{"compound": "In4Al2PSb5", "space_group": "P3m1", "system": "+3% biaxial strain in the (0001) plane", "method": "DFT (PBEsol)", "remark": "without LO-TO splitting", "highest-frequency Γ mode without LO–TO splitting [cm-1]": 312}
{"compound": "LiMoOsAl", "space_group": "F-43m", "system": "-2.4% biaxial strain in the (001) plane", "method": "PET-OMat-S (machine-learned potential)", "remark": "without LO-TO splitting", "highest-frequency Γ mode without LO–TO splitting [cm-1]": 479}
{"compound": "nickel monoaluminide (NiAl)", "space_group": "P6_3/mmc", "method": "HSE06 hybrid DFT", "remark": "without LO-TO splitting", "highest-frequency Γ mode without LO–TO splitting [cm-1]": 309}
{"compound": "half-Heusler TiPtGe", "space_group": "F-43m", "system": "+3% biaxial strain in the (110) plane, other dimensions held", "method": "DFT (PBEsol)", "remark": "without LO-TO splitting", "highest-frequency Γ mode without LO–TO splitting [cm-1]": 224}
{"compound": "TiTaGaC", "space_group": "P-3m1", "system": "+1.5% biaxial strain in the (0001) plane", "method": "MACE-MPA-0 (machine-learned potential)", "remark": "without LO-TO splitting", "highest-frequency Γ mode without LO–TO splitting [cm-1]": 565}
{"compound": "Rb5H4Cl", "space_group": "Immm", "method": "r2SCAN meta-GGA", "remark": "without LO-TO splitting", "highest-frequency Γ mode without LO–TO splitting [cm-1]": 691}
{"compound": "Sn3GeS2Se6", "space_group": "P3m1", "system": "+1.2% uniaxial strain along [1-100]", "method": "rVV10", "remark": "without LO-TO splitting", "highest-frequency Γ mode without LO–TO splitting [cm-1]": 291}
{"compound": "Ti2Ni", "space_group": "I4/mmm", "system": "+2.4% biaxial strain in the (001) plane", "method": "HISS", "remark": "without LO-TO splitting", "highest-frequency Γ mode without LO–TO splitting [cm-1]": 348}
{"compound": "Na2CaSnCl6", "space_group": "R3", "method": "HSE06 hybrid DFT", "remark": "without LO-TO splitting", "highest-frequency Γ mode without LO–TO splitting [cm-1]": 229}
{"compound": "TaNi5", "space_group": "C2/m", "method": "DFT (PBEsol)", "remark": "without LO-TO splitting", "highest-frequency Γ mode without LO–TO splitting [cm-1]": 268}
{"compound": "Zr4C2SSe", "space_group": "P-6m2", "method": "HSE06 hybrid DFT", "remark": "without LO-TO splitting", "highest-frequency Γ mode without LO–TO splitting [cm-1]": 578}
{"compound": "TiTaMnNi", "space_group": "F-43m", "system": "+0.5% biaxial strain in the (001) plane", "method": "r2SCAN meta-GGA", "remark": "without LO-TO splitting", "highest-frequency Γ mode without LO–TO splitting [cm-1]": 266}
{"compound": "ordered Sn0.5Ge0.5O2", "space_group": "Pmmm", "system": "+4.5% uniaxial strain along [100], other dimensions held", "method": "HSE06 hybrid DFT", "remark": "without LO-TO splitting", "highest-frequency Γ mode without LO–TO splitting [cm-1]": 824}
{"compound": "CdHgZn2Se4", "space_group": "Cm", "system": "-1% uniaxial strain along [100]", "method": "r2SCAN meta-GGA", "remark": "without LO-TO splitting", "highest-frequency Γ mode without LO–TO splitting [cm-1]": 207}
{"compound": "FeRhCoSi", "space_group": "F-43m", "system": "-1% uniaxial strain along [001]", "method": "MACE-MPA-0 (machine-learned potential)", "remark": "without LO-TO splitting", "highest-frequency Γ mode without LO–TO splitting [cm-1]": 277}
{"compound": "Mn7Al2", "space_group": "P-3m1", "method": "PET-OMat-S (machine-learned potential)", "remark": "without LO-TO splitting", "highest-frequency Γ mode without LO–TO splitting [cm-1]": 392}
{"compound": "BaIr2As2", "space_group": "I4/mmm", "method": "HSE06 hybrid DFT", "remark": "without LO-TO splitting", "highest-frequency Γ mode without LO–TO splitting [cm-1]": 270}
{"compound": "CaAl2Se4", "space_group": "I-42m", "method": "DFT (PBEsol)", "remark": "without LO-TO splitting", "highest-frequency Γ mode without LO–TO splitting [cm-1]": 415}
{"compound": "CaSnF6", "space_group": "Fm-3m", "method": "r2SCAN meta-GGA", "remark": "without LO-TO splitting", "highest-frequency Γ mode without LO–TO splitting [cm-1]": 630}
{"compound": "Ti2TaSi2", "space_group": "P4/mbm", "method": "DFT (PBEsol)", "remark": "without LO-TO splitting", "highest-frequency Γ mode without LO–TO splitting [cm-1]": 478}
{"compound": "MgZn2F6", "space_group": "P-31m", "system": "at 16 GPa", "method": "r2SCAN+D4", "remark": "without LO-TO splitting", "highest-frequency Γ mode without LO–TO splitting [cm-1]": 577}
{"compound": "Hf2Zr2S3Se5", "space_group": "P3m1", "system": "-1.5% biaxial strain in the (0001) plane", "method": "r2SCAN+D3(BJ)", "remark": "without LO-TO splitting", "highest-frequency Γ mode without LO–TO splitting [cm-1]": 337}
{"compound": "Cd4S3Se", "space_group": "Pmm2", "method": "PET-MAD-S 1.6 (machine-learned potential)", "remark": "without LO-TO splitting", "highest-frequency Γ mode without LO–TO splitting [cm-1]": 290}
{"compound": "Hf2Zr3N4", "space_group": "P-3m1", "method": "DFT (PBEsol)", "remark": "without LO-TO splitting", "highest-frequency Γ mode without LO–TO splitting [cm-1]": 524}